Computed values

With r2SCAN with HSE06 band edges, we obtain for the Nb_Hf defect in o-hafnium oxide in Pca2₁ (optimal growth conditions for doping, Nb at -0.73 eV and Hf at -3.7 eV on a chemical-potential scale where the pure elements are 0) (remark: an unsure finite-size correction; not checked against measurements) a formation energy with Fermi level at valence band top (charge -5) of 26.59 eV. Calculations on a freestanding (111)-oriented ZrO₂ thin film 5 cation layers thick, cut from the ferroelectric orthorhombic Pca2_1 phase (polar axis ∥ c, double-sided H₂O adsorption at 5 per 46 Å² per face) with LDA on r2SCAN+rVV10 geometries (remark: not checked against measurements; includes the effect of the field from its faces' net charge) yield an excess energy per surface area (mean of both faces, relative to the crystal and free H2O at 0 K) of -0.990 J/m² and an energy relative to the bulk monoclinic (P21/c) phase and free H2O at 0 K of -242.7 meV per cation. With CCSD(T)//PBE0-D3(BJ), we obtain for the gas-phase reaction SiEt(OMe)3 → SiH(OMe)3 + C2H4 (remark: not checked against measurements) a reaction enthalpy at 298 K of 131.1 kJ/mol. Calculations on the reaction O-Sn(NMe2)3* + H2O + H2O → O-Sn(NMe2)2(OH)* + HNMe2 + H2O (co-reactant's ligand exchange; following O-H* + Sn(NMe2)4 → O-Sn(NMe2)3* + HNMe2; the grafted Sn is bonded to one O of the surface) on α-cristobalite SiO₂(101) with 4.9 single Si-OH groups per nm² (1.63 nm² surface cell) with rev-vdW-DF2//r2SCAN+rVV10 (remark: not checked against measurements) yield a co-adsorption energy of both molecules before reaction (negative if bound) of -1.18 eV, a reaction energy (from the separated reactants to the separated products) of -0.19 eV, a reaction energy (from the separated reactants to the separated products, at the best site found) of -0.25 eV, a reaction energy (from the separated reactants to the adsorbed products, before desorption) of -1.49 eV and a desorption energy of both gaseous products of 1.30 eV. Calculations on SnCl₄ + AlI₃ → SnCl₃I + AlClI₂ (gas-phase ligand exchange) with ωB97M-V//ωB97X-D3(BJ) (remark: not checked against measurements) yield a reaction enthalpy at 298 K of -33.3 kJ/mol, a Gibbs energy of reaction at 100 °C and 1 bar of -41.1 kJ/mol, a Gibbs energy of reaction at 200 °C and 1 bar of -43.2 kJ/mol, a Gibbs energy of reaction at 300 °C and 1 bar of -45.3 kJ/mol and a Gibbs energy of reaction at 400 °C and 1 bar of -47.4 kJ/mol. Calculations on the gas-phase dissociative ionization e⁻ + MoCp2H → MoCpH + Cp⁺ + 2 e⁻ with PBE0-D3(BJ)//ωB97X-D3(BJ) (remark: not checked against measurements; a ground state's spin is unsure) yield a thermochemical threshold energy at 0 K of 13.14 eV. Calculations on a rutile TiO₂ supercell (8 formula units) containing 1 oxygen vacancy and 2 Al substituting for Ti (IrO₂-clamped (101) epitaxial film, most stable arrangement identified, space group P1, ideal rutile axis convention, fixed-strain monodomain values at 0 K) with r2SCAN+rVV10 with PBEsol's Born charges and ε∞ (remark: this method missed its lab check; undoped rutile TiO2 comes out much too soft) yield a mean static permittivity of 43.3, a static permittivity normal to the film of 60.3, a static permittivity along a of 30.8, a static permittivity along b of 29.1 and a static permittivity along c of 70.0. Calculations on bond cleavage in MoO₂(NH₂)* yielding MoO₂(NH)* and H* on the Mo/N-terminated (001) facet of β-phase Mo₂N with harmonic transition-state theory on RPBE//rev-vdW-DF2 yield a log10 of the forward rate constant in s⁻¹ (200 °C) of 1.1, a log10 of the forward rate constant in s⁻¹ (300 °C) of 3.3, a log10 of the forward rate constant in s⁻¹ (400 °C) of 4.9 and a log10 of the backward rate constant in s⁻¹ (300 °C, per site at unit coverages) of 3.1. Calculations on the gas-phase reaction Al(CH3CH(CH3)O)(CH3)2 + Si(NH2)4 → Al(NHSi(NH2)3)(CH3CH(CH3)O)(CH3) + CH4 (second reactant: a molecular model of an amino group; surface modeled: silicon nitride) with ωB97X-D3(BJ) yield an activation entropy at 298 K and 1 bar (from separated reactants, singlet path) of -201.8 J/(mol K) and a zero-point contribution to the activation enthalpy (from separated reactants, singlet path) of -3.1 kJ/mol. With r²SCAN, we obtain for intergranular H in bcc Mo (Σ19 (116)[1-10] symmetric tilt boundary) (interstitial impurity, 3.27 impurity atoms per nm²) a shortest H-Mo distance of 1.96 Å, a Bader charge of the H solute of -0.54 e and an expansion normal to the boundary, relative to the clean one of 0.09 Å. With RPBE ΔSCF on r2SCAN+rVV10 geometries, we obtain for a B atom (in B2H5; bonded to 3 H and B, and to 3 Ru of the surface) of reacted B2H6 (split into B2H5 (on Ru) and H (on Ru)) on Ru(0001) (clean surface) (adsorbate coverage of 0.99 per nm²) (remark: not checked against measurements; other products may be lower) a core-level B 1s binding-energy shift (relative to B bonded to 4 H and B in gaseous B2H6, after adding the adsorbate-free surface's work function) of -2.74 eV. With ωB97X-D3(BJ), we obtain for gaseous Fe(acac)2 (name: bis(acetylacetonato)iron) a zero-point energy of 6.169 eV. Calculations on Cu on Ir(111)-supported pseudomorphic bilayer Ru (one adatom) with transition-state theory on r2SCAN+rVV10 (remark: not checked against measurements; the program warned about an electronic state; the added element's arrangement is assumed; only a scale, as the barrier is under 3 kT) yield a rate per path of hopping in the easiest direction (250 °C) of 1.4e+11 s⁻¹ and a rate per path of hopping in the easiest direction (400 °C) of 2.5e+11 s⁻¹. Calculations on a surface O atom (bonded to 2 Al, and to Al of the adsorbate; 0.1 Å above the adsorbate-free surface's top heavy atom; one of 2 alike) beside reacted AlMe2Cl (split into C2H6Al (on Al and O) and Cl (on Al)) on bare amorphous Al2O3 (coverage 0.90 per nm²) with r2SCAN on r2SCAN+rVV10 geometries (remark: one small patch, and a learned potential made the glass; other products may be lower) yield a Bader charge of O (ground state) of -1.67 e, a Bader charge of O (with the core hole, counting its charge) of -0.94 e and a range of the initial-state O 1s shifts over the like atoms (highest less lowest) of 0.11 eV. With r2SCAN on r2SCAN+rVV10 geometries, we obtain for a surface Mg atom (bonded to 5 O; 2.2 Å below the adsorbate-free surface's top heavy atom) beside intact adsorbed ZrCp(NMe2)3 on bare MgO(100) (coverage 0.71 per nm²) (remark: a bond of the surface opens) a Bader charge of Mg (ground state) of 1.66 e and a Bader charge of Mg (with the core hole, counting its charge) of 2.25 e. Calculations on an O atom (bonded to 3 Ga at 1.87 to 1.91 Å) in amorphous Ga2O3 (defect-free, quenched sample 3) with HSE06 on r2SCAN geometries (remark: such values missed their lab check; a learned potential made the glass) yield a quadrupole coupling C_Q of ¹⁷O of 6.05 MHz.